Calculated properties

Task: estimate the rev-vdW-DF2 result for an ultrathin sheet of orthorhombic ordered ZrS₀.₅Se₁.₅ [Pmn2₁] (2-layer stack).
Answer: ionization energy 5.93 eV

Q: What does DFT (r2SCAN) give for the (112̄0) surface of hexagonal ZnMoN₂ [P6₃/mmc] (film 7.2 angstroms in thickness)?
A: The ionization energy is 3.97 eV.

Task: estimate the DFT (PBEsol) result for the (001) surface of CsBr3 [Pnma] (14.3 Å film).
Answer: ionization energy 6.41 eV

Task: estimate the BLYP result for a (001) slab of cesium borohydride (thickness: approx. 14 Å, indexing: ordered cell, substitution: Cl for outermost H).
Answer: ionization energy 3.90 eV

Task: estimate the rVV10 result for an ultrathin sheet of hexagonal ordered InSe₀.₅S₀.₅ [P6₃mc] (4-layer stack).
Answer: ionization energy 5.66 eV

Q: What does N12-SX give for an ultrathin sheet of monoclinic hafnium pentatelluride [Cm] (3-layer stack) (remark: doubtful)?
A: The ionization energy is 4.67 eV.

Q: What does MS0 give for the (112̄0) surface of trigonal GaBP₂ [P3m1] (film 5.2 angstroms in thickness)?
A: The ionization energy is 5.46 eV.

Task: estimate the DFT (r2SCAN) result for the (11-20) surface of LiMgH3 [R-3] (7.4 Å film).
Answer: ionization energy 5.58 eV

Task: estimate the SCAN+rVV10 result for an ultrathin sheet of monoclinic Sb₂AsS₂ [C2/m] (1L).
Answer: ionization energy 4.63 eV

Q: What does DFT (PBEsol) give for the (010) surface of CaAgSb [Pnma] (4.6 Å film)?
A: The ionization energy is 3.98 eV.

Q: What does DFT (LDA) give for the (010) surface of monoclinic HgGeSe [P2₁/m] (film 5.9 angstroms in thickness)?
A: The ionization energy is 5.03 eV.

Task: estimate the DFT (PBEsol) result for a (100) slab of RbIn₄I₅ (~11 Å thick ({310} of the parent cubic lattice), outermost In replaced by Li).
Answer: ionization energy 4.71 eV

Task: estimate the DFT (LDA) result for an ultrathin sheet of MgPSe₃.
Answer: ionization energy 6.06 eV

Q: What does DFT (r2SCAN) give for the (001) surface of orthorhombic RbSrCl₃ [Pnma] (film 7.6 angstroms in thickness)?
A: The ionization energy is 6.96 eV.

Task: estimate the DFT (PBEsol) result for the (100) surface of orthorhombic ordered PbSe₀.₇₅Te₀.₂₅ [Imm2] (film 12.4 angstroms in thickness).
Answer: ionization energy 4.43 eV

Task: estimate the hybrid DFT (HSE06) result for the (001) surface of monoclinic K₂VBr₆ [C2/m] (film 11.8 angstroms in thickness).
Answer: ionization energy 6.90 eV

Task: estimate the DFT (PBEsol) result for the (112̄0) surface of rhombohedral RbLaSe₂ [R3̄m] (film 13.2 angstroms in thickness).
Answer: ionization energy 4.30 eV

Q: What does DFT (PBEsol) give for the (010) surface of fergusonite gadolinium niobate (film 16.5 angstroms in thickness)?
A: The ionization energy is 7.03 eV.

Task: estimate the DFT (PBEsol) result for the (112̄0) surface of rhombohedral YZnAsO [R3̄m] (film 9.8 angstroms in thickness).
Answer: ionization energy 4.07 eV

Q: What does HISS give for the (100) surface of GaAl2AsSb2 [I-4m2] (10.6 Å film)?
A: The ionization energy is 5.38 eV.

Task: estimate the DFT (LDA) result for the (112̄0) surface of rhombohedral Sc₂SiS [R3̄m] (film 3.7 angstroms in thickness).
Answer: ionization energy 4.40 eV

Q: What does TASK give for the (100) surface of orthorhombic KLi₂Sb [Pmmn] (film 14.2 angstroms in thickness)?
A: The ionization energy is 3.69 eV.

Task: estimate the hybrid DFT (HSE06) result for the (112̄0) surface of trigonal ordered Hf₁.₅Ti₀.₅BiP [P3m1] (film 5.6 angstroms in thickness).
Answer: ionization energy 4.34 eV

Q: What does TASK give for the (010) surface of monoclinic ordered In₀.₂₅Al₀.₇₅Sb [Cm] (film 11.1 angstroms in thickness)?
A: The ionization energy is 5.03 eV.

Q: What does DFT (r2SCAN) give for the (100) surface of CsRbSb2S4 [C2] (19.7 Å film)?
A: The ionization energy is 4.64 eV.

Task: estimate the r2SCAN+SOC result for the (001) surface of tetragonal potassium uranate [I4/mmm] (film 19.8 angstroms in thickness).
Answer: ionization energy 3.61 eV

Task: estimate the MS0 result for the (110) surface of tetragonal Cd₂SPo [I4̄2d] (film 6.7 angstroms in thickness).
Answer: ionization energy 5.30 eV

Q: What does DFT (LDA) give for a (001) slab of MgAs₂ (~8 Å thick, outermost As replaced by Sb)?
A: The ionization energy is 4.61 eV.

Task: estimate the MS-PBEl result for the (110) surface of cubic HfSeTe [F4̄3m] (film 11.0 angstroms in thickness).
Answer: ionization energy 5.12 eV

Q: What does hybrid DFT (HSE06) give for the (100) surface of tetragonal Cs₂MgI₄ [I4/mmm] (film 14.5 angstroms in thickness)?
A: The ionization energy is 5.76 eV.

Q: What does DFT (PBEsol) give for the (100) surface of orthorhombic ordered CdS₀.₆Se₀.₂Te₀.₂ [Imm2] (film 8.5 angstroms in thickness)?
A: The ionization energy is 5.34 eV.

Task: estimate the DFT (r2SCAN) result for the (112̄0) surface of trigonal InAl₂NAs₂ [P3m1] (film 7.7 angstroms in thickness).
Answer: ionization energy 5.53 eV